Simulation summary

When OsAsTe (space group #14) is calculated with r2SCAN meta-GGA, the principal EFG component Vzz at the As site is 18.2 ×10²¹ V/m², the arsenic electric field gradient (EFG) asymmetry parameter is 0.99, the unsigned quadrupole coupling constant (QCC) of As is 137 MHz, the highest-frequency As NQR line is 78.6 MHz, the principal EFG component Vzz at the Te site is 11.4 ×10²¹ V/m² and the tellurium electric field gradient (EFG) asymmetry parameter is 0.40.
We ran r2SCAN meta-GGA on Ag4Zn3Al2 (space group #2) and found that its principal EFG component Vzz at the Al site is -0.58 ×10²¹ V/m², its aluminum electric field gradient (EFG) asymmetry parameter is 0.90, its unsigned quadrupole coupling constant (QCC) of Al is 2.05 MHz and its highest-frequency Al NQR line is 0.552 MHz.
We ran r2SCAN meta-GGA on BaPd2GaAl2 (space group #63) and found that its principal EFG component Vzz at the Ba site is -11.7 ×10²¹ V/m², its barium electric field gradient (EFG) asymmetry parameter is 0.46, its unsigned quadrupole coupling constant (QCC) of Ba is 66.5 MHz, its highest-frequency Ba NQR line is 34.4 MHz, its principal EFG component Vzz at the Pd site is -5.49 ×10²¹ V/m² and its palladium electric field gradient (EFG) asymmetry parameter is 0.63.
We ran r2SCAN meta-GGA on BiMg2SbO6 (space group #146) and found that its principal EFG component Vzz at the Bi site is 15.5 ×10²¹ V/m², its bismuth electric field gradient (EFG) asymmetry parameter is 0.00, its unsigned quadrupole coupling constant (QCC) of Bi is 158 MHz, its highest-frequency Bi NQR line is 26.4 MHz, its principal EFG component Vzz at the Sb site is 1.89 ×10²¹ V/m² and its antimony electric field gradient (EFG) asymmetry parameter is 0.00.
We ran r2SCAN meta-GGA on BaNiGe (space group Pnma) and found that its principal EFG component Vzz at the Ba site is -7.72 ×10²¹ V/m², its barium electric field gradient (EFG) asymmetry parameter is 0.69, its unsigned quadrupole coupling constant (QCC) of Ba is 44.1 MHz, its highest-frequency Ba NQR line is 23.7 MHz, its principal EFG component Vzz at the Ni site is -2.87 ×10²¹ V/m² and its nickel electric field gradient (EFG) asymmetry parameter is 0.43.
We ran r2SCAN meta-GGA on Li2PbBeO4 (space group I-4) and found that its principal EFG component Vzz at the O site is 11.5 ×10²¹ V/m², its oxygen electric field gradient (EFG) asymmetry parameter is 0.31, its unsigned quadrupole coupling constant (QCC) of O is 7.11 MHz and its highest-frequency O NQR line is 2.10 MHz.
We ran r2SCAN meta-GGA on LaMg2Pd9 (space group #123) and found that its principal EFG component Vzz at the La site is -3.62 ×10²¹ V/m², its lanthanum electric field gradient (EFG) asymmetry parameter is 0.00, its unsigned quadrupole coupling constant (QCC) of La is 18.0 MHz, its highest-frequency La NQR line is 3.86 MHz, its principal EFG component Vzz at the Mg site is -0.16 ×10²¹ V/m² and its magnesium electric field gradient (EFG) asymmetry parameter is 0.00.
We ran r2SCAN meta-GGA on Ti9SnO20 (space group #12) and found that its principal EFG component Vzz at the Sn site is -3.99 ×10²¹ V/m² and its tin electric field gradient (EFG) asymmetry parameter is 0.53.
When Pd2RhO4 (space group C2/m) is calculated with r2SCAN meta-GGA, the principal EFG component Vzz at the Rh site is 2.31 ×10²¹ V/m² and the rhodium electric field gradient (EFG) asymmetry parameter is 0.80.
We ran r2SCAN meta-GGA on Sc2SnO (space group #62) and found that its principal EFG component Vzz at the Sn site is 21.5 ×10²¹ V/m², its tin electric field gradient (EFG) asymmetry parameter is 0.87, its principal EFG component Vzz at the O site is -0.65 ×10²¹ V/m², its oxygen electric field gradient (EFG) asymmetry parameter is 0.37, its unsigned quadrupole coupling constant (QCC) of O is 0.402 MHz and its highest-frequency O NQR line is 0.117 MHz.
We ran r2SCAN meta-GGA on Sr5Pd2Ag2 (space group #64) and found that its principal EFG component Vzz at the Pd site is -6.26 ×10²¹ V/m², its palladium electric field gradient (EFG) asymmetry parameter is 0.27, its unsigned quadrupole coupling constant (QCC) of Pd is 99.9 MHz, its highest-frequency Pd NQR line is 29.6 MHz, its principal EFG component Vzz at the Ag site is 1.35 ×10²¹ V/m² and its silver electric field gradient (EFG) asymmetry parameter is 0.78.
We ran r2SCAN meta-GGA on Sr2Co2GaC (space group #71) and found that its principal EFG component Vzz at the Sr site is 6.66 ×10²¹ V/m², its strontium electric field gradient (EFG) asymmetry parameter is 0.57, its unsigned quadrupole coupling constant (QCC) of Sr is 49.2 MHz, its highest-frequency Sr NQR line is 7.97 MHz, its principal EFG component Vzz at the Co site is 4.98 ×10²¹ V/m² and its cobalt electric field gradient (EFG) asymmetry parameter is 0.38.